HISS run on ScHfP₂ (110) surface (I4₁/amd, no. 141), film thickness 7.4 Å finished: computed energy band gap = 0.0 eV
HSE12s run on Zr₄SnPN₂ (11-20) surface (P-6m2, no. 187), film thickness 8.3 Å finished: computed energy band gap = 0.0 eV
DFT (LDA) run on Zr2GaB (R-3m) finished: computed energy band gap = 0.0 eV
DFT (LDA) run on Bi₃SbSe₄Cl₄ (Cm, no. 8) finished: computed energy band gap = 0.7 eV
DD-PBE0 run on Cd₂Mg₂SSe₃ (Cm, no. 8) finished: computed energy band gap = 2.3 eV
HSE12 run on KBiSTe (11-20) surface (R3m, no. 160), film thickness 6.4 Å finished: computed energy band gap = 1.9 eV
DFT (r2SCAN) run on RuPt₅ (Amm2, no. 38) finished: computed energy band gap = 0.0 eV
DFT (r2SCAN) run on ZrTi₃Nb₂Sb₂ (I4mm, no. 107) finished: computed energy band gap = 0.0 eV
HSEsol run on TaV₃Co₂ (Fmm2, no. 42) finished: computed energy band gap = 0.0 eV
DFT-PBEsol run on HfAu₄Ga (100) surface (Cmmm, no. 65), film thickness 4.9 Å finished: computed energy band gap = 0.0 eV
hybrid DFT (HSE06) run on Y4ZnGa3 (Imm2), (100) surface, 6.0 Å film finished: computed energy band gap = 0.0 eV
DFT (r2SCAN) run on Ag4Al3 (I4/mmm), (101) surface, 8.5 Å film finished: computed energy band gap = 0.0 eV
DFT-PBEsol run on Mg₅Zn₄ (100) surface (I4/mmm, no. 139), film thickness 17.5 Å finished: computed energy band gap = 0.0 eV
hybrid DFT (HSE06) run on HfPdNiAl (P-6m2, no. 187) finished: computed energy band gap = 0.0 eV
SOGGA run on ordered Hf₀.₂Zr₀.₈Zn (110) surface (P4/mmm, no. 123), film thickness 4.6 Å finished: computed energy band gap = 0.0 eV
r²SCAN+rVV10 run on Hf₄NbN₄ (001) surface (I4/m, no. 87), film thickness 6.8 Å finished: computed energy band gap = 0.0 eV
HSE12 run on CuAl2AsSe2 (I-4m2), (100) surface, 3.9 Å film finished: computed energy band gap = 2.1 eV
hybrid DFT (HSE06) run on NbWRh₂Ni₄ (Cmmm, no. 65) finished: computed energy band gap = 0.0 eV
hybrid DFT (HSE06) run on Ge3S2I2 (C2/m), sheet, 1 layer finished: computed energy band gap = 1.7 eV
OFR2 run on HfTi₂V₂N₅ (I4/mmm, no. 139) finished: computed energy band gap = 0.0 eV
PBEsol+DMFT run on La₂FeSnO₆ (11-20) surface (R-3, no. 148), film thickness 11.6 Å (remark: not the ground state) finished: computed energy band gap = 3.3 eV
GLLB-SC run on MgHgZn₂Te₂Se₂ (C2, no. 5) finished: computed energy band gap = 1.8 eV
HSE12 run on CoPt₂Ge₄ (C2/m, no. 12) finished: computed energy band gap = 0.0 eV
DFT-PBEsol run on Sc6MoAs2 (P-62m), (10-10) surface, 6.3 Å film finished: computed energy band gap = 0.0 eV
HISS run on Ga3P2As (Cc), (010) surface, 5.8 Å film finished: computed energy band gap = 1.3 eV
HISS run on Cd3Zn2S2Te3 (Imm2), (100) surface, 8.6 Å film finished: computed energy band gap = 2.3 eV
hybrid DFT (HSE06) run on IrCu (100) surface (C2/m, no. 12), film thickness 10.7 Å finished: computed energy band gap = 0.0 eV
hybrid DFT (HSE06) run on EuPd₃ (111) surface (Pm-3m, no. 221), film thickness 4.7 Å finished: computed energy band gap = 0.0 eV
PBEsol0 run on LaCuS₂ (R-3m, no. 166) finished: computed energy band gap = 4.0 eV
B3PW91 run on CsRbNa2Zn2S4 (C2) finished: computed energy band gap = 3.8 eV
hybrid DFT (HSE06) run on CaLaPt₄In₂ (11-20) surface (P-6m2, no. 187), film thickness 4.6 Å finished: computed energy band gap = 0.0 eV
HISS run on W₄Mn (I4/m, no. 87) finished: computed energy band gap = 0.0 eV